Calculated properties

Crystal & Space group & System & Method & out-of-plane strain ε⊥ for the (0001) orientation [%] \\
\hline
Ti2AlN & P6_3/mmc, hexagonal & -2% biaxial strain in the (0001) plane & DFT (PBEsol) & 1.207 \\
ordered MoS0.5SeTe0.5 & P3m1, trigonal & +0.5% biaxial strain in the (0001) plane & rev-vdW-DF2 & -0.224 \\
ordered W0.5Mo0.5STe & P3m1, trigonal & +1.5% biaxial strain in the (0001) plane & PBE+D3(BJ) & -0.554 \\
Li2TaNbO6 & R3 & +2.25% biaxial strain in the (0001) plane & DFT (PBE) & -1.177 \\
HfTi3NbN5 & R3m, rhombohedral & -0.5% biaxial strain in the (0001) plane & DFT (PBE) & 0.415 \\
Mn2FeTe3 & R-3c & +3% biaxial strain in the (0001) plane & DFT (PBEsol) & -0.653 \\
ordered Ga0.5Al1.5O3 & R3, rhombohedral & -1.2% biaxial strain in the (0001) plane & DFT (PBE) & 0.645 \\
Ta5Al2C3 & R-3m, rhombohedral & +2% biaxial strain in the (0001) plane & DFT (PBE) & -1.574 \\
ordered In0.75Ga0.25Se0.75S0.25 & P3m1, trigonal & -0.8% biaxial strain in the (0001) plane & PBE+D3(BJ) & 0.548 \\
CoPtCu & P3m1, trigonal & +1.6% biaxial strain in the (0001) plane & DFT (PBEsol) & -1.219 \\
Pb3HfZr2O9 & P3m1, trigonal & +3% biaxial strain in the (0001) plane & DFT (PBEsol) & -2.573 \\
CoTe & P6_3/mmc, hexagonal & -1.5% biaxial strain in the (0001) plane & DFT (PBE) & 1.281 \\
Zr2AlN MAX phase & - & +2% biaxial strain in the (0001) plane & DFT (PBE) & -1.361 \\
WMo2ReS8 & P3m1 & +0.5% biaxial strain in the (0001) plane & PBE+D3(BJ) & -0.238 \\
ordered Al0.75Sc0.125In0.125N & R-3m, rhombohedral & +1% biaxial strain in the (0001) plane & DFT (PBE) & -0.253 \\
Cd5HgS2Se4 & P3m1, trigonal & +1.6% biaxial strain in the (0001) plane & DFT (PBE) & -1.325 \\
Ga2NP & P3m1 & -0.5% biaxial strain in the (0001) plane & DFT (PBEsol) & 0.229 \\
MnFeCo3Ni3 & R-3m, rhombohedral & +1.5% biaxial strain in the (0001) plane & DFT (PBEsol) & -0.687 \\
ZrSn3S8 & R-3m, rhombohedral & -1.5% biaxial strain in the (0001) plane & DFT (PBEsol) & 0.707 \\
GaBP2 & P3m1, trigonal & +0.5% biaxial strain in the (0001) plane & DFT (PBEsol) & -0.127 \\
ordered Ge0.5Si2.5N4 & R-3m, rhombohedral & +2.4% biaxial strain in the (0001) plane & DFT (PBE) & -0.536 \\
ZrSnO4 & P-3m1 & -0.75% biaxial strain in the (0001) plane & PBE+D3(BJ) & 0.498 \\
HfTiCSi & R3m & +4.5% biaxial strain in the (0001) plane & DFT (r2SCAN) & -4.211 \\
TaWMoN3 & P3m1, trigonal & +1% biaxial strain in the (0001) plane & DFT (PBE) & -0.668 \\
BiSb7Te12 & R3m, rhombohedral & +2% biaxial strain in the (0001) plane & PBE+D3(BJ) & -2.141 \\
EuPbSeTe & R3m, rhombohedral & -1.5% biaxial strain in the (0001) plane & DFT (PBEsol) & 1.640 \\
ordered Sc0.25Ga0.25Al0.5N & P3m1, trigonal & -0.75% biaxial strain in the (0001) plane & DFT (PBEsol) & 0.542 \\
MgCdPI & P3m1, trigonal & +1% biaxial strain in the (0001) plane & PBE+D3(BJ) & -0.524 \\
InGaAlP3 & P3m1, trigonal & -3% biaxial strain in the (0001) plane & DFT (PBE) & 1.542 \\
Pd3Ni3GeSi2 & P-6, hexagonal & -2% biaxial strain in the (0001) plane & DFT (PBEsol) & 3.098 \\
ZrCo6Ge6 & P6/mmm & +3% biaxial strain in the (0001) plane & DFT (PBE) & -1.567 \\
WMoN2 & P63/mmc & -1.5% biaxial strain in the (0001) plane & DFT (r2SCAN) & 0.825 \\